Q: What does r2SCAN give for a Zn atom (bonded to 4 O; 3.54 Å from the defect) at interstitial H (charge -1; as H on metal; nearest metals Zn at 1.7 Å, Zn at 1.7 Å, Zn at 2.8 Å, Ga at 2.8 Å and Zn at 3.1 Å) in amorphous gallium zinc oxide with an atomic Ga:Zn ratio of 1:2 (remark: not checked against measurements; a learned potential made the glass; usually not the lowest form at this charge; without the cell's charged background, about 0.2 eV higher per unit of positive charge; with the core hole its sign may differ)?
A: The initial-state Zn 1s binding energy relative to the average for zinc in the defect-free film is 0.06 eV and the change in the atom's initial-state Zn 1s binding energy on introducing the defect is 0.05 eV.

Task: estimate the r2SCAN result for a Zn atom (bonded to 4 O; to 5 O without the defect; 3.08 Å from the defect) at an O vacancy (charge +2; the missing O was bonded to 2 Ga and 1 Zn; nearest metals Zn at 2.1 Å, Ga at 2.3 Å, Ga at 2.8 Å, Zn at 3.1 Å and In at 3.1 Å) in amorphous oxide with a metal composition of In:Ga:Zn = 2:1:2 (remark: not checked against measurements; a learned potential made the glass; without the cell's charged background, about 0.2 eV higher per unit of positive charge; with the core hole its sign may differ).
Answer: initial-state Zn 1s binding energy relative to the average for zinc in the defect-free film 0.49 eV and change in the atom's initial-state Zn 1s binding energy on introducing the defect 0.18 eV

Q: What does r2SCAN give for a Zn atom (bonded to 4 O; 3.76 Å from the defect) at an O vacancy holding two H (charge +2; as one H on metal and a hydroxyl; the missing O was bonded to 1 Ga and 3 Zn; nearest metals Zn at 1.8 Å, Zn at 1.9 Å, Zn at 2.7 Å, Ga at 3.1 Å and In at 3.4 Å) in am-InGaZnO4 (remark: not checked against measurements; a learned potential made the glass; without the cell's charged background, about 0.2 eV higher per unit of positive charge; with the core hole its sign may differ)?
A: The initial-state Zn 1s binding energy relative to the average for zinc in the defect-free film is 0.51 eV and the change in the atom's initial-state Zn 1s binding energy on introducing the defect is 0.07 eV.

Q: What does r2SCAN give for a Zn atom (bonded to 4 O; 2.54 Å from the defect) at interstitial H (charge +1; as a hydroxyl; nearest metals Ga at 2.3 Å, Zn at 2.4 Å, Zn at 2.5 Å, Zn at 2.6 Å and In at 3.1 Å) in amorphous oxide with a metal composition of In:Ga:Zn = 1:1:2 (remark: not checked against measurements; a learned potential made the glass; without the cell's charged background, about 0.2 eV higher per unit of positive charge; with the core hole its sign may differ)?
A: The initial-state Zn 1s binding energy relative to the average for zinc in the defect-free film is 0.01 eV and the change in the atom's initial-state Zn 1s binding energy on introducing the defect is 0.54 eV.

Q: What does r2SCAN give for a Zn atom (bonded to 5 O; 3.89 Å from the defect) at interstitial H (charge -1; as H on metal; nearest metals Zn at 1.7 Å, Zn at 1.7 Å, Zn at 2.9 Å, Ga at 3.0 Å and Zn at 3.3 Å) in amorphous oxide with a metal composition of In:Ga:Zn = 1:3:6 (remark: not checked against measurements; a learned potential made the glass; usually not the lowest form at this charge; includes a lasting rearrangement of the glass; without the cell's charged background, about 0.2 eV higher per unit of positive charge; with the core hole its sign may differ)?
A: The initial-state Zn 1s binding energy relative to the average for zinc in the defect-free film is -0.12 eV and the change in the atom's initial-state Zn 1s binding energy on introducing the defect is 0.05 eV.

Task: estimate the r2SCAN result for a Zn atom (bonded to 4 O; 2.45 Å from the defect) at interstitial H (charge -1; as H on metal; nearest metals In at 1.7 Å, In at 2.1 Å, Zn at 2.5 Å, In at 3.2 Å and In at 3.4 Å) in amorphous oxide with a metal composition of In:Ga:Zn = 2:1:1 (remark: not checked against measurements; a learned potential made the glass; usually not the lowest form at this charge; includes a lasting rearrangement of the glass; without the cell's charged background, about 0.2 eV higher per unit of positive charge; with the core hole its sign may differ).
Answer: initial-state Zn 1s binding energy relative to the average for zinc in the defect-free film -0.53 eV and change in the atom's initial-state Zn 1s binding energy on introducing the defect -0.04 eV

Q: What does r2SCAN give for a Zn atom (bonded to 4 O and 1 H; to 4 O without the defect; 1.79 Å from the defect) at an O vacancy holding two H (charge +2; as one H on metal and a hydroxyl; the missing O was bonded to 4 Zn; nearest metals Zn at 2.0 Å, Zn at 2.3 Å, Zn at 2.3 Å, Zn at 2.3 Å and Zn at 3.5 Å) in amorphous oxide with a metal composition of In:Ga:Zn = 1:1:4 (remark: not checked against measurements; a learned potential made the glass; without the cell's charged background, about 0.2 eV higher per unit of positive charge; with the core hole its sign may differ)?
A: The initial-state Zn 1s binding energy relative to the average for zinc in the defect-free film is 0.76 eV and the change in the atom's initial-state Zn 1s binding energy on introducing the defect is 0.49 eV.

Task: estimate the r2SCAN result for a Zn atom (neighbours O at 1.92, 1.98 and 2.08 Å; H at 1.75 Å; nearest metal Zn at 2.95 Å; 1.75 Å from the defect) at an O vacancy holding one H (charge -1; as H on metal; the missing O was bonded to 2 Ga and 2 Zn; nearest metals Ga at 1.1 Å, Ga at 1.7 Å, Zn at 2.5 Å, Ga at 3.2 Å and Zn at 3.4 Å) in amorphous gallium zinc oxide with an atomic Ga:Zn ratio of 2:1 (remark: not checked against measurements; a learned potential made the glass; metals trap two of the electrons, and in HSE06 such forms are almost never as stable as charge +1; includes a lasting rearrangement of the glass; without the cell's charged background, about 0.2 eV higher per unit of positive charge; with the core hole its sign may differ).
Answer: initial-state Zn 1s binding energy relative to the average for zinc in the defect-free film 0.37 eV and change in the atom's initial-state Zn 1s binding energy on introducing the defect 0.00 eV

Task: estimate the r2SCAN result for a Zn atom (bonded to 4 O; 3.42 Å from the defect) at interstitial H (charge -1; as H on metal; nearest metals Ga at 1.6 Å, Zn at 2.0 Å, Ga at 2.6 Å, Ga at 2.9 Å and Ga at 3.0 Å) in amorphous oxide with a metal composition of In:Ga:Zn = 1:3:2 (remark: not checked against measurements; a learned potential made the glass; usually not the lowest form at this charge; without the cell's charged background, about 0.2 eV higher per unit of positive charge; with the core hole its sign may differ).
Answer: initial-state Zn 1s binding energy relative to the average for zinc in the defect-free film -0.44 eV and change in the atom's initial-state Zn 1s binding energy on introducing the defect -0.29 eV

Task: estimate the r2SCAN result for a Zn atom (bonded to 4 O; 3.18 Å from the defect) at an O vacancy (charge 0; the missing O was bonded to 2 In and 2 Zn; nearest metals Zn at 1.6 Å, In at 2.0 Å, Zn at 2.2 Å, In at 2.6 Å and Zn at 2.7 Å) in amorphous indium zinc oxide with an atomic In:Zn ratio of 1:3 (remark: not checked against measurements; a learned potential made the glass; it may ionize in a larger cell; with the core hole its sign may differ).
Answer: initial-state Zn 1s binding energy relative to the average for zinc in the defect-free film 0.17 eV and change in the atom's initial-state Zn 1s binding energy on introducing the defect 0.02 eV

Q: What does r2SCAN give for a Zn atom (bonded to 5 O; 3.57 Å from the defect) at an O vacancy (charge +2; the missing O was bonded to 3 In and 2 Zn; nearest metals In at 2.5 Å, In at 2.5 Å, Zn at 2.5 Å, In at 2.6 Å and Zn at 2.7 Å) in amorphous In-Zn oxide (In:Zn = 1:5) (remark: not checked against measurements; a learned potential made the glass; without the cell's charged background, about 0.2 eV higher per unit of positive charge; with the core hole its sign may differ)?
A: The initial-state Zn 1s binding energy relative to the average for zinc in the defect-free film is -0.16 eV and the change in the atom's initial-state Zn 1s binding energy on introducing the defect is 0.05 eV.

Task: estimate the r2SCAN result for a Zn atom (bonded to 4 O; 3.69 Å from the defect) at an O vacancy holding one H (charge -1; as H on metal; the missing O was bonded to 1 In and 3 Zn; nearest metals In at 1.9 Å, Zn at 1.9 Å, Zn at 2.3 Å, Zn at 2.4 Å and Zn at 3.6 Å) in amorphous indium zinc oxide with an atomic In:Zn ratio of 1:2 (remark: not checked against measurements; a learned potential made the glass; it may ionize in a larger cell; metals trap two of the electrons, and in HSE06 such forms are almost never as stable as charge +1; without the cell's charged background, about 0.2 eV higher per unit of positive charge; with the core hole its sign may differ).
Answer: initial-state Zn 1s binding energy relative to the average for zinc in the defect-free film -0.03 eV and change in the atom's initial-state Zn 1s binding energy on introducing the defect 0.02 eV

Task: estimate the r2SCAN result for a Zn atom (bonded to 4 O; to 5 O without the defect; 3.53 Å from the defect) at interstitial H (charge -1; as a hydroxyl; nearest metals In at 2.6 Å, Zn at 2.6 Å, In at 2.7 Å, Zn at 2.7 Å and In at 2.8 Å) in amorphous In-Ga-Zn oxide (In:Ga:Zn = 5:1:6) (remark: not checked against measurements; a learned potential made the glass; the structure isn't a minimum in HSE06; it may ionize in a larger cell; metals trap two of the electrons, and in HSE06 such forms are almost never as stable as charge +1; without the cell's charged background, about 0.2 eV higher per unit of positive charge; with the core hole its sign may differ).
Answer: initial-state Zn 1s binding energy relative to the average for zinc in the defect-free film 0.18 eV and change in the atom's initial-state Zn 1s binding energy on introducing the defect 0.28 eV

Q: What does r2SCAN give for a Zn atom (bonded to 4 O; 2.52 Å from the defect) at interstitial H (charge -1; as a hydroxyl; nearest metals Zn at 2.3 Å, Zn at 2.5 Å, In at 2.5 Å, In at 2.8 Å and Ga at 3.0 Å) in amorphous In-Ga-Zn oxide (In:Ga:Zn = 3:1:1) (remark: not checked against measurements; a learned potential made the glass; metals trap two of the electrons, and in HSE06 such forms are almost never as stable as charge +1; includes a lasting rearrangement of the glass; without the cell's charged background, about 0.2 eV higher per unit of positive charge; with the core hole its sign may differ)?
A: The initial-state Zn 1s binding energy relative to the average for zinc in the defect-free film is 0.32 eV and the change in the atom's initial-state Zn 1s binding energy on introducing the defect is 0.15 eV.

Task: estimate the r2SCAN result for a Zn atom (neighbours O at 1.91, 1.98, 2.02 and 2.04 Å; nearest metal Zn at 2.99 Å; 3.75 Å from the defect) at interstitial H (charge +1; as a hydroxyl; nearest metals Zn at 2.4 Å, In at 2.5 Å, In at 2.8 Å, In at 3.0 Å and In at 3.1 Å) in amorphous oxide with a metal composition of In:Ga:Zn = 5:1:3 (remark: not checked against measurements; a learned potential made the glass; without the cell's charged background, about 0.2 eV higher per unit of positive charge; with the core hole its sign may differ).
Answer: initial-state Zn 1s binding energy relative to the average for zinc in the defect-free film 0.14 eV and change in the atom's initial-state Zn 1s binding energy on introducing the defect 0.44 eV

Task: estimate the r2SCAN result for a Zn atom (bonded to 4 O; 3.73 Å from the defect) at an O vacancy holding one H (charge -1; as H on metal; the missing O was bonded to 3 In; nearest metals In at 2.0 Å, In at 2.0 Å, In at 2.2 Å, In at 3.3 Å and In at 3.8 Å) in amorphous indium zinc oxide with an atomic In:Zn ratio of 2:1 (remark: not checked against measurements; a learned potential made the glass; the structure isn't a minimum in HSE06; it may ionize in a larger cell; metals trap two of the electrons, and in HSE06 such forms are almost never as stable as charge +1; includes a lasting rearrangement of the glass; without the cell's charged background, about 0.2 eV higher per unit of positive charge; with the core hole its sign may differ).
Answer: initial-state Zn 1s binding energy relative to the average for zinc in the defect-free film -0.09 eV and change in the atom's initial-state Zn 1s binding energy on introducing the defect -0.02 eV

Q: What does r2SCAN give for a Zn atom (bonded to 4 O; 2.85 Å from the defect) at interstitial H (charge -1; as H on metal; nearest metals In at 1.8 Å, Ga at 1.8 Å, Zn at 2.8 Å, Ga at 3.0 Å and In at 3.1 Å) in amorphous In-Ga-Zn oxide (In:Ga:Zn = 2:3:1) (remark: not checked against measurements; a learned potential made the glass; usually not the lowest form at this charge; without the cell's charged background, about 0.2 eV higher per unit of positive charge; with the core hole its sign may differ)?
A: The initial-state Zn 1s binding energy relative to the average for zinc in the defect-free film is -0.08 eV and the change in the atom's initial-state Zn 1s binding energy on introducing the defect is 0.01 eV.

Task: estimate the r2SCAN result for a Zn atom (bonded to 5 O; to 6 O without the defect; 2.48 Å from the defect) at interstitial H (charge +1; as a hydroxyl; nearest metals Zn at 2.5 Å, In at 2.7 Å, In at 2.7 Å, In at 2.7 Å and Zn at 2.9 Å) in amorphous oxide with a metal composition of In:Ga:Zn = 2:1:3 (remark: not checked against measurements; a learned potential made the glass; includes a lasting rearrangement of the glass; without the cell's charged background, about 0.2 eV higher per unit of positive charge; with the core hole its sign may differ).
Answer: initial-state Zn 1s binding energy relative to the average for zinc in the defect-free film -0.34 eV and change in the atom's initial-state Zn 1s binding energy on introducing the defect 0.13 eV

Task: estimate the r2SCAN result for a Zn atom (bonded to 4 O; 3.69 Å from the defect) at an O vacancy (charge 0; the missing O was bonded to 2 In and 3 Zn; nearest metals Zn at 1.7 Å, In at 2.0 Å, Zn at 2.2 Å, Zn at 2.6 Å and In at 2.6 Å) in amorphous indium zinc oxide with an atomic In:Zn ratio of 1:1 (remark: not checked against measurements; a learned potential made the glass; with the core hole its sign may differ).
Answer: initial-state Zn 1s binding energy relative to the average for zinc in the defect-free film -0.14 eV and change in the atom's initial-state Zn 1s binding energy on introducing the defect -0.04 eV

Q: What does r2SCAN give for a Zn atom (bonded to 3 O and 1 H; to 4 O without the defect; 1.68 Å from the defect) at an O vacancy holding one H (charge +1; as H on metal; the missing O was bonded to 4 Zn; nearest metals Zn at 1.7 Å, Zn at 2.1 Å, Zn at 2.8 Å, Zn at 3.2 Å and Zn at 3.6 Å) in amorphous gallium zinc oxide with an atomic Ga:Zn ratio of 1:5 (remark: not checked against measurements; a learned potential made the glass; includes a lasting rearrangement of the glass; without the cell's charged background, about 0.2 eV higher per unit of positive charge; with the core hole its sign may differ)?
A: The initial-state Zn 1s binding energy relative to the average for zinc in the defect-free film is 0.61 eV and the change in the atom's initial-state Zn 1s binding energy on introducing the defect is 0.56 eV.

Q: What does r2SCAN give for a Zn atom (bonded to 4 O; 3.05 Å from the defect) at interstitial H (charge -1; as a hydroxyl; nearest metals In at 2.6 Å, In at 2.7 Å, In at 3.0 Å, Zn at 3.0 Å and In at 3.2 Å) in amorphous In-Ga-Zn oxide (In:Ga:Zn = 4:2:3) (remark: not checked against measurements; a learned potential made the glass; metals trap two of the electrons, and in HSE06 such forms are almost never as stable as charge +1; without the cell's charged background, about 0.2 eV higher per unit of positive charge; with the core hole its sign may differ)?
A: The initial-state Zn 1s binding energy relative to the average for zinc in the defect-free film is 0.08 eV and the change in the atom's initial-state Zn 1s binding energy on introducing the defect is -0.16 eV.